At the r²SCAN + spin-orbit coupling + Boltzmann transport with a constant mean free path level, Mg3In (space group P63/mmc) (r2SCAN structure) (remark: the same calculation in r2SCAN missed its lab check; the mean Hall coefficient's sign depends on the scattering that is assumed) shows an apparent carrier density 1/(e·abs(⟨RH⟩)) at 295 K of 3.92 ×10²² cm⁻³ and a Hall mobility at 295 K divided by the mean free path in nm of 1.49 cm² V⁻¹ s⁻¹.

According to GGA-PBEsol, wurtzite Al0.67Sc0.33N with Zn on 2.08% of the cation sites and Si on 2.08% of the cation sites (stress-free, one quasi-random Al30Sc16SiZnN48 cell) (remark: not checked against measurements) has an a-axis lattice constant of 3.265 Å and a c lattice parameter of 4.985 Å.